Simulation summary

Gd3Si2O6Cl5 (C2/m); DFT-r2SCAN; ΔE_f -3.05 eV per atom
Y3Ag4Zn2 (C2/m); DFT-r2SCAN; DOS(E_F) 0.64 per eV per atom
MnPdAu2 (I-4m2); DFT-r2SCAN; DOS(E_F) 0.27 per eV per atom
Rb2W2O7 (Pbam); DFT-r2SCAN; E_coh (SOC) 5.70 eV per atom
Y2AsTe (P63/mmc); r2SCAN+rVV10; average Bader volume of Y 16.3 Å3; average Bader volume of As 34.1 Å3; average Bader volume of Te 40.2 Å3
Na3AmI6 (C2); r2SCAN+rVV10; CBM effective mass 13.00 m0
Sc4Ru2CuSn (R-3m); DFT-r2SCAN; CIELAB lightness 72; color coordinate a* -2; CIELAB b* -1; C*_ab 3
K2SrMgBr6 (P21/c); r2SCAN+rVV10; potassium 3p occupation number per atom 6.0; band center ε_3p − E_VBM of occupied K states -11.57 eV; bromine 4p occupation number per atom 5.8; band center ε_4p − E_VBM of occupied Br states -0.92 eV
Mg2ZnN2 (C2/m); DFT-r2SCAN; bandgap pressure coefficient α_P 19.3 meV/GPa; calculated volume deformation potential of the band gap a_V -1.80 eV; calculated direct band gap deformation potential ∂E_g,dir/∂ln V -1.46 eV; bulk modulus −V(∂P/∂V) 93.4 GPa
stannite Cu2MnSnSe4; DFT-r2SCAN; average Bader volume of Cu 15.4 Å3; average Bader volume of Mn 15.5 Å3; average Bader volume of Sn 21.9 Å3; average Bader volume of Se 30.3 Å3
Ca2YNpN4 (P2/m); DFT-r2SCAN; spontaneous magnetization 0.20 T
Ti3W (Cmcm); DFT-r2SCAN; ΔE_f 0.07 eV per atom